## β-Sn, ε_biax = -2.4% in the (001) plane
revPBE results
density of states within about 0.2 eV of the Fermi level: 0.431 states/eV per atom
mean Fermi velocity: 13.19 10⁵ m/s